Simulation summary

When tetragonal Ag₂Al₂Ba (space group P4/nmm) is calculated with PET-OMat-S (machine-learned potential), the shear modulus (Hill average) is 10.17 GPa, the Young's modulus (Hill average) is 28.52 GPa, the elastic constant C11 is 73.68 GPa, the elastic constant C12 is 24.40 GPa, the elastic constant C13 is 47.79 GPa and the elastic constant C33 is 51.84 GPa. When rhombohedral Al₃CuNi₃ (space group R3m) is calculated with EAM (force field) (remark: doubtful: it relaxed to a cell whose proportions differ from the given one's by over 8%), the shear modulus (Hill average) is 30.31 GPa, the Young's modulus (Hill average) is 79.20 GPa, the elastic constant C11 is 106.4 GPa, the elastic constant C12 is 43.72 GPa, the elastic constant C13 is 42.59 GPa and the elastic constant C33 is 149.2 GPa. When monoclinic CoNi₆RuSi₈ (space group Pm) is calculated with r2SCAN, the density of states within about 0.4 eV of the Fermi level is 0.277 states/eV per atom. When Mg4TiPt5 (space group P4/mmm) is calculated with PET-OMAD-S (machine-learned potential) (remark: without LO-TO splitting), the highest zone-center phonon frequency is 322 cm⁻¹.